NaBeP in No. 216 was studied in LAK, where its formation energy equals -0.18 eV/atom.

LuIr3B in No. 187 was studied in r²SCAN, where its net magnetic moment equals 0.00 μB/atom.

Within G₀W₀@r2SCAN, Be2(CO3)F2 in No. 32 (start: r²SCAN) is found to have a least direct gap by G0W0 from r2SCAN of 11.02 eV and an excess of the least direct gap over the band gap by G0W0 from r2SCAN of 0.33 eV.

Within r2SCAN+rVV10, ScAsO4·H2O in No. 15 is found to have a density of 3.35 g/cm³, an energy above competing phases of 33 meV/atom and a cohesive energy of 4.92 eV/atom.